DFT results

formula & system & theory & remark & result \\
\hline
initially clean, unterminated 4H-SiC(11$\bar{2}$0) after adsorbing 1.9 nm⁻² of Cl & reaction HCl(g) → Cl(surface) + 1/2 H2(g), 1.07 nm² cell & rev-vdW-DF2//r2SCAN+rVV10 & r2SCAN+rVV10 missed its lab check on metals & mean reaction energy between zero coverage and this coverage -1.31 eV \\
H-terminated Ge(111) (one H per top Ge) with 1.6 O per nm² adsorbed & reaction 1/2 O2(g) → O(surface), 1.25 nm² cell & r2SCAN+rVV10 & this method missed its lab check on metals & mean reaction energy between zero coverage and this coverage -2.56 eV; ΔE$_{r}$ averaged over the coverage interval starting at 0.8 nm⁻² and ending at this coverage -2.59 eV \\
initially bare W(100), after adsorbing 15.0 F per nm² & reaction F(g) → F(surface), 0.80 nm² cell & rev-vdW-DF2//r2SCAN+rVV10 & r2SCAN+rVV10 missed its lab check; r2SCAN+rVV10's magnetism here may be an artefact & mean reaction energy between zero coverage and this coverage -5.36 eV \\
ZrN(100), initially unterminated, after 1.2 N/nm² were exchanged for 2 O each & reaction N(surface) + 2 H2O(g) → 2 O(surface) + NH3(g) + 1/2 H2(g), 0.84 nm² cell & rev-vdW-DF2//r2SCAN+rVV10 & not checked against measurements & mean reaction energy between zero coverage and this coverage -1.64 eV \\
I adsorbed on clean Rh(111), coverage 5.4 nm⁻² & reaction HI(g) → I(surface) + 1/2 H2(g), 0.75 nm² cell & rev-vdW-DF2//r2SCAN+rVV10 & r2SCAN+rVV10 missed its lab check; r2SCAN+rVV10's magnetism here may be an artefact & mean reaction energy between zero coverage and this coverage -2.15 eV \\
Si(111):F with one F on every top-layer Si atom, plus 5.2 adsorbed F per nm² & reaction HF(g) → F(surface) + 1/2 H2(g), 1.15 nm² cell & HSE06//r2SCAN+rVV10 & r2SCAN+rVV10 missed its lab check on metals; a rebuilt layer, which a real surface needn't reach & mean reaction energy between zero coverage and this coverage -0.84 eV \\
I adsorbed on clean Ru(10$\bar{1}$0), coverage 8.7 nm⁻² & reaction HI(g) → I(surface) + 1/2 H2(g), 0.92 nm² cell & RPBE//r2SCAN+rVV10 & r2SCAN+rVV10 missed its lab check; its electronic state is in doubt; r2SCAN+rVV10's magnetism here may be an artefact & mean reaction energy between zero coverage and this coverage -1.18 eV \\
O adsorbed on clean Nb(110), coverage 13.0 nm⁻² & reaction H2O(g) → O(surface) + H2(g), 0.92 nm² cell & RPBE//r2SCAN+rVV10 & r2SCAN+rVV10 missed its lab check & mean reaction energy between zero coverage and this coverage -1.64 eV \\
GaN(10$\bar{1}$0), initially unterminated, after 2.0 N/nm² were exchanged for 3 F each & reaction N(surface) + 3 HF(g) → 3 F(surface) + NH3(g), 0.99 nm² cell & rev-vdW-DF2//r2SCAN+rVV10 & not checked against measurements & mean reaction energy between zero coverage and this coverage -3.50 eV; ΔE$_{r}$ averaged over the coverage interval starting at 1.0 nm⁻² and ending at this coverage -3.20 eV \\